DFT results

According to PBE, Ti2PdAu (Pmm2) (-0.75% uniaxial strain along [001]) has a cell volume per atom of 16 Å³/atom.

At the PBEsol level, ordered Ge0.5Sn2.5N4 (F-43m) shows a ρ of 7.290 g/cm^3, an average nearest-neighbor distance of 2.055 angstrom, a lattice constant a of 8.917 angstrom and a d_avg (Sn site to first-shell neighbours) of 2.165 angstrom.

According to PBEsol, YScGa2N4 (R-3m) has an enthalpy of formation of -1.0 eV per atom.

According to PBE, LaCuPb (P6_3/mmc) has a ρ of 8.672 g/cm^3, an average nearest-neighbor distance of 2.941 angstrom, a lattice constant a of 4.697 angstrom, a lattice parameter c of 8.212 angstrom and an average of the 12 shortest interatomic distances from the La site of 3.401 angstrom.

At the PBEsol level, ordered Sn0.5Si0.5O2 (C2/m) (-2% biaxial strain in the (100) plane) shows a lattice constant a of 12.15 angstrom, a b of 5.689 angstrom, a lattice parameter c of 7.969 angstrom, a ρ of 3.124 g/cm^3, an average nearest-neighbor distance of 1.694 angstrom and a minimum first-shell distance around Sn of 1.914 angstrom.

At the PBE level, ordered Ge0.5Si0.5O2 (R-3m) shows a cell volume per atom of 19 Å³/atom.

At the PBE level, zirconium nitride (F-43m) (on the lattice of NbN) shows an average DOS within approximately ±0.2 eV of the Fermi level of 0.316 states/eV per atom and an average Fermi velocity of 7.109 10⁵ m/s.

At the r²SCAN level, CrTi5ZrN7 (I4mm) shows an average DOS within approximately ±0.4 eV of the Fermi level of 0.395 states/eV per atom, a DOS spin polarization near E_F of 1.31 % and a largest local magnetic moment (spin contribution) of 2.261 μ_B.